Task: estimate the r²SCAN result for ordered W₀.₅Mo₀.₅C (Imm2).
Answer: V/N 10.4 Å^3/atom

Q: What does r²SCAN give for Ga₄Al₂P₄SbAs (Cmmm)?
A: The V/N is 18.2 Å^3/atom.